DFT results

Compound; Symmetry; Case; Method; Remark; Result
pristine surface of amorphous InGaZnO4; -; "C atom (bonded to 3 H and N; C-N 1.47 Å) of intact adsorbed (3-dimethylaminopropyl)dimethylindium, adsorbate coverage of 0.86 per nm²"; PBEsol ΔSCF on r2SCAN+rVV10 geometries; "not checked against measurements; one small patch, and a learned potential made the glass; partly dissociated, with a bond stretched by over 18%; at best metastable, as a reacted form is lower"; core-level C 1s binding-energy shift (relative to C bonded to 3 H and N in gaseous InMe2(dmp)) 1.12 eV
4H-SiC; P63mc; Os substitutional on Si, lowest-energy structure taken separately for each charge; r²SCAN; not checked against measurements; "lowest diagonal component of the elastic dipole tensor in its principal axes, for charge state -1 and a Fermi level at the valence band edge (positive if it swells the crystal) 6.6 eV; elastic dipole tensor, middle principal component, q = -1, E_F at VBM, positive if the defect expands the lattice 6.6 eV; largest elastic dipole eigenvalue at charge -1, Fermi energy at the valence-band maximum (positive if the lattice expands) 15.6 eV"
hydroxylated MgO(111) surface with 13.1 bridging OH groups per nm²; -; Hf atom (bonded to 4 Cl, and to 3 O of the surface) of intact adsorbed HfCl4, adsorbate coverage of 1.09 per nm²; PBEsol ΔSCF on r2SCAN+rVV10 geometries; "not checked against measurements; less sure for a transition metal in a compound"; Hf 4f7/2 binding energy shift relative to Hf bonded to 4 Cl in gas-phase HfCl4 -4.43 eV
the reaction Ti(N(CH3)2)2Cp(NH)* → Ti(N(CH3)2)2CpN* + H* on N/Ti-terminated TiN(100); -; -; rev-vdW-DF2; -; "N-H separation at the saddle point for the dissociating bond 1.45 Å; magnitude of the imaginary frequency at the transition state in the rigid-slab approximation 1242 cm^-1; q_ads(TS), net Bader charge -0.75 e; ZPVE correction to the forward barrier height -0.08 eV"
an O vacancy holding one H in amorphous In-Ga-Zn oxide (In:Ga:Zn = 2:1:3); -; Fermi level at the conduction band minimum, against ½O2 and ½H2; DD-PBE0; "a learned potential made the glass; not checked against measurements; some of its traps are shallow in r2SCAN, and may ionise in a larger cell"; SD of E_form over sites (charge state -1) 0.57 eV
free pair of neutral potassium and bromine atoms; -; lowest electronic state found, classical scattering, repulsive part of the potential, vs. center-of-mass energy; scalar-relativistic CCSD(T); not checked against measurements; "momentum-transfer cross section at 100 eV 4.26 Å²; momentum-transfer cross section at 300 eV 2.45 Å²; momentum-transfer cross section at 1000 eV 1.17 Å²"
amorphous SiO2 with 4.1×10¹⁴ OH/cm²; -; 1-hexene adsorbed, surface cell area 1.45 nm²; transition-state theory on r2SCAN+rVV10; "not checked against measurements; one patch of a glass that a learned potential made; the slab has a lower form"; "Arrhenius E_des for intact molecular desorption at 250 °C 0.68 eV; log10 of the frequency factor for molecular desorption in s⁻¹ at 250 °C 17.4; log10 of the first-order rate constant for molecular desorption in s⁻¹ at 150 °C 9.2; log10 of the first-order rate constant for molecular desorption in s⁻¹ at 250 °C 10.8; log10 of the first-order rate constant for molecular desorption in s⁻¹ at 350 °C 11.8; log10 of the first-order rate constant for molecular desorption in s⁻¹ at 450 °C 12.5"
gas-phase dissociation ZnMe(dmae) → ZnMe + dmae; -; dmae: 2-dimethylaminoethoxo; B2GP-PLYP-D3(BJ)//ωB97X-D3(BJ); not checked against measurements; bond dissociation energy D_0 4.33 eV
Si in place of one Rh atom 0.5 Å below the Si-terminated MnP-type RhSi(011) surface; -; lattice constants ordered b < a < c, silicon displaced from the site upon relaxation; r2SCAN+rVV10 on rescaled rev-vdW-DF2 geometries; the same calculation in rev-vdW-DF2 missed its lab check on pure metals; Si-for-Rh substitution energy vs. solid silicon and rhodium 2.06 eV
clean W(110) surface; -; "Mo(CO)6 adsorbed on a full inhibitor layer of hexafluoroacetylacetone (enol) (bound by Hhfac → C5HO2F6* + ½ H2; 2.0 per nm²), less one molecule per cell,, surface cell area 1.48 nm²"; r2SCAN+rVV10; not checked against measurements; adsorption energy of the intact molecule, negative when bound -4.13 eV
amorphous multicomponent oxide with In, Ga and Zn cations in a mole ratio of 1:1:2; -; "O atom (bonded to 1 Ga and 2 Zn; 3.00 Å from the defect) at interstitial H (charge +1; as a hydroxyl; nearest metals In at 2.5 Å, Zn at 2.5 Å, Zn at 2.5 Å, Ga at 2.9 Å and In at 3.2 Å)"; LAK on r2SCAN geometries; "such values missed their lab check; a learned potential made the glass"; ¹⁷O QCC (C_Q) 3.95 MHz
InP; -; B interstitial, minimum-energy geometry along the jump path; GGA-PBEsol; "a rival form or path lies close; the same calculation in r2SCAN missed its lab check"; "charge-state +1 relaxation volume, Fermi level pinned to the valence band edge 16.2 Å3; Ω_rel for q = +1 with E_F at the conduction-band minimum 29.1 Å3"
gaseous Mo(MeCp); -; name: (methylcyclopentadienyl)molybdenum; B2GP-PLYP-D3(BJ)//ωB97X-D3(BJ); -; vertical ionization potential 5.92 eV
a-AlF3; -; reaction AlI2* + F* → Al vacancy + AlFI2(g) at a top Al atom (originally bonded to 5 F), 1.39 nm² supercell; rev-vdW-DF2//r2SCAN+rVV10; "not checked against measurements; one site of one small amorphous model"; energy to desorb the etch product 3.24 eV
product-side complex along the gas-phase abstraction path from MoOF4 + CH3 to MoOF3 + CH3F; -; spin multiplicity 2; PW6B95-D3(BJ)//ωB97X-D3(BJ); not checked against measurements; 298 K enthalpy referenced to the isolated reactants -106.7 kJ mol⁻¹
a-InGaZnO (In:Ga:Zn = 2:1:2) with one O atom replaced by F; -; O site coordinated by one Ga (1.94 Å), two Zn (1.98, 1.99 Å) and one In (2.22 Å) in the pristine host; r²SCAN; "a learned potential made the glass; not checked against measurements; one site in one model"; "reaction energy for filling the oxygen vacancy with ½F2 (charge state 0 → +1, Fermi level at the CBM, negative if favorable) -5.30 eV; reaction energy for filling the oxygen vacancy with ½F2 (charge state +2 → +1, Fermi level at the CBM, negative if favorable) -5.01 eV"